gas-phase ion-pair formation e⁻ + Te(NMe2) → Te⁻ + NMe2⁺ + e⁻ by ωB97M-V//ωB97X-D3(BJ) (remark: not checked against measurements; a ground state's spin is unsure; the ion is taken intact, though it has a lower isomer) → thermochemical onset at 0 K 8.75 eV
gas-phase dissociative electron attachment e⁻ + BH3(PMe3) → BH2(PMe3) + H⁻ by PBE0-D3(BJ)//ωB97X-D3(BJ) (remark: not checked against measurements) → thermochemical onset at 0 K 3.21 eV
the gas-phase dissociative electron attachment e⁻ + SiH3SiH → Si(SiH3) + H⁻ by r2SCAN-D4//ωB97X-D3(BJ) (remark: not checked against measurements) → thermochemical onset at 0 K 2.39 eV
gas-phase dissociative ionization e⁻ + Mo(NtBu)2(NMe2) → Mo(NtBu)(NMe2)⁺ + NtBu + 2 e⁻ by r2SCAN-D4//ωB97X-D3(BJ) (remark: not checked against measurements; a ground state's spin is unsure) → thermochemical onset at 0 K 10.90 eV